Calculated properties

Within r²SCAN, CdHgS2 in #29 (m/n superlattice, m = 2, n = 2) is found to have a mean separation ⟨d⟩ between mercury and its 4 closest neighbors of 2.571 Å.